Computed values

formula & case & method & density of states within about 0.4 eV of the Fermi level [states/eV per atom] \\
\hline
Pb$_3$SiC$_2$ & B at the C position (4-fold site) in a sheet, 1/8 substitution & GGA-PBE & 0.297 \\